Simulation summary

At the SevenNet-0 (machine-learned potential) level, ordered Ta0.5Nb0.5As2 (P1, No. 1) shows a V/N of 18.4 Å3/atom.

According to DFT (LDA), Nowotny–Juza LiMgAs has a V/N of 18.8 Å3/atom.

According to DFT (PBEsol), CdYAuGa (F-43m, No. 216) has a V/N of 19.9 Å3/atom.

According to DFT (LDA), AgCuCdSnSeS3 (P1, No. 1) has a V/N of 22.4 Å3/atom.